r²SCAN with independent particles and HSE06's gap, where absorption reaches 1 per μm run on carlfriesite (CaTe3O8), gap: HSE06, wavelength: 589, thickness: 500 (remark: by direct transitions alone, 0.15 eV above the indirect gap) finished: optical absorption edge taken at α = 1 μm⁻¹ = 3.85 eV
r²SCAN+U+rVV10 with independent particles and r²SCAN+U+rVV10's gap, where absorption reaches 1 per μm run on Rb3Mo2Br9 in P63/mmc (remark: 0.31 eV above the gap) finished: optical absorption edge taken at α = 1 μm⁻¹ = 3.32 eV
r²SCAN with independent particles and HSE06's gap, where absorption reaches 1 per μm run on ScAl3N4 in Pmn21 finished: optical absorption edge taken at α = 1 μm⁻¹ = 5.33 eV
r²SCAN with independent particles and HSE06's gap, where absorption reaches 1 per μm run on Ga4Sr3O9 in P-1, gap: HSE06, wavelength: 589, thickness: 500 (remark: by direct transitions alone, 0.17 eV above the indirect gap) finished: optical absorption edge taken at α = 1 μm⁻¹ = 4.93 eV
r²SCAN with independent particles and HSE06's gap, where absorption reaches 1 per μm run on Bi7O5F11 in C2 finished: optical absorption edge taken at α = 1 μm⁻¹ = 5.42 eV
r²SCAN+U with independent particles and HSE06's gap, where absorption reaches 1 per μm run on Mn8Ba8O21 in Pm, gap: HSE06, wavelength: 589, thickness: 500 finished: optical absorption edge taken at α = 1 μm⁻¹ = 2.66 eV
r²SCAN+U with independent particles and r²SCAN+U's gap, where absorption reaches 1 per μm run on FeCu3Na4O8 in R-3m (remark: by direct transitions alone, 0.66 eV above the indirect gap) finished: optical absorption edge taken at α = 1 μm⁻¹ = 1.45 eV
r²SCAN+rVV10 with independent particles and r²SCAN+rVV10's gap, where absorption reaches 1 per μm run on In2MgN2 in R-3m, gap: own, wavelength: 276, thickness: 500 (remark: by direct transitions alone, 0.16 eV above the indirect gap) finished: optical absorption edge taken at α = 1 μm⁻¹ = 0.77 eV
r²SCAN with independent particles and HSE06's gap, where absorption reaches 1 per μm run on CaTi(BO3)2 in R-3 finished: optical absorption edge taken at α = 1 μm⁻¹ = 4.91 eV
r²SCAN with independent particles and HSE06's gap, where absorption reaches 1 per μm run on WMn3O6 in R-3, gap: HSE06, wavelength: 589, thickness: 500 finished: optical absorption edge taken at α = 1 μm⁻¹ = 2.82 eV
r²SCAN with independent particles and HSE06's gap, where absorption reaches 1 per μm run on ZnCu2GeSe2S2 in Pmn21, gap: HSE06, wavelength: 589, thickness: 500 finished: optical absorption edge taken at α = 1 μm⁻¹ = 1.68 eV
r²SCAN with independent particles and r²SCANh's gap, where absorption reaches 1 per μm run on PbRbIO6 in P6322, gap: own, wavelength: 589, thickness: 500 (remark: by direct transitions alone, 0.86 eV above the indirect gap) finished: optical absorption edge taken at α = 1 μm⁻¹ = 3.80 eV
r²SCAN+rVV10 with independent particles and HSE06's gap, where absorption reaches 1 per μm run on CdZnGe2P4 in I-4, gap: HSE06, wavelength: 589, thickness: 500 (remark: by direct transitions alone, 0.18 eV above the indirect gap) finished: optical absorption edge taken at α = 1 μm⁻¹ = 2.05 eV
r²SCAN+rVV10 with independent particles and HSE06's gap, where absorption reaches 1 per μm run on monoclinic NaSbS2, gap: HSE06, wavelength: 589, thickness: 500 (remark: 0.32 eV above the gap) finished: optical absorption edge taken at α = 1 μm⁻¹ = 1.72 eV
r²SCAN with independent particles and HSE06's gap, where absorption reaches 1 per μm run on TaBiO4 in Pnna (remark: 0.31 eV above the gap) finished: optical absorption edge taken at α = 1 μm⁻¹ = 4.77 eV
r²SCAN+U with independent particles and r²SCAN+U's gap, where absorption reaches 1 per μm run on Mo2CaO4 in Fd-3m (remark: by direct transitions alone, 0.64 eV above the indirect gap) finished: optical absorption edge taken at α = 1 μm⁻¹ = 3.67 eV